hybrid DFT (HSE06) run on β-gallia (C2/m), Zn–H complex (Zn_Ga–H_i), charge +1, spin 1/2, on the Ga site with 4 O at a mean 1.84 Å, about C1 symmetry, nucleus: Ga with 4 O at 1.81 to 1.86 Å, 3.3 Å from the atom with the most spin (remark: the isotropic part lacks core polarization) finished: ⁶⁹Ga isotropic hyperfine coupling = -26.9 MHz, Ga-69 dipolar hyperfine constant A_dip (A∥ = A_iso + 2A_dip) = 0.47 MHz
hybrid DFT (HSE06) run on wurtzite gallium(III) nitride (P63mc), Cd–vacancy complex (Cd_Ga–V_N), charge +1, spin 1/2, about Cs symmetry, nucleus: Ga with 4 N at 1.93 to 1.98 Å, 5.45 Å from the atom with the most spin, mean of 2 alike (remark: this charge is never the stable one; rough, as it's sensitive to the k-mesh; the isotropic part lacks core polarization) finished: ⁶⁹Ga isotropic hyperfine coupling = 17.6 MHz, Ga-69 dipolar hyperfine constant A_dip (A∥ = A_iso + 2A_dip) = 1.71 MHz
PBEsol on HSE06 geometries run on zinc-blende GaAs (F-43m), C on As's site next to Ga on As's site, charge 0, spin 1/2, about Cs symmetry, nucleus: Ga with 1 Ga at 2.38 Å and 3 As at 2.45 to 2.47 Å, 2.38 Å from the atom with the most spin (remark: probably depends on the cell's size; rough, as it's sensitive to the k-mesh; the isotropic part lacks core polarization) finished: ⁶⁹Ga isotropic hyperfine coupling = -41.9 MHz, Ga-69 dipolar hyperfine constant A_dip (A∥ = A_iso + 2A_dip) = -0.68 MHz